r2SCAN gives Sc₂B [Fd3̄m] a formation energy of -0.1 eV atom⁻¹.

RPA@r²SCAN gives PtIn2 [Fm-3m] a formation energy of -0.5 eV atom⁻¹.

PET-MAD-S 1.6 (machine-learned potential) gives Ba₂Pt₂InSnGe₄ [P4mm] (1 + 1 superlattice) a formation energy of -0.7 eV atom⁻¹.

LDA predicts that Hg₅ZnS₂Te₄ [P3m1] (remark: doubtful: it includes the strain energy of another functional's geometry) has a formation energy of -0.2 eV atom⁻¹.

rMS-RPBEl gives Ca₂Pd₄SnGeSi₂ [P4mm] (2 + 2 superlattice) (remark: doubtful: it includes the strain energy of another functional's geometry) a formation energy of -0.7 eV atom⁻¹.

PBEsol+D3(BJ) gives In3GaTeSeS2 [Pm] (1 + 1 superlattice) (remark: doubtful: it includes the strain energy of another functional's geometry) a formation energy of -0.5 eV atom⁻¹.

PBEsol gives ScAuCd [P4/mmm] a formation energy of -0.5 eV atom⁻¹.

RPA@r²SCAN predicts that CuCNSe [R3m] has a formation energy of 0.3 eV atom⁻¹.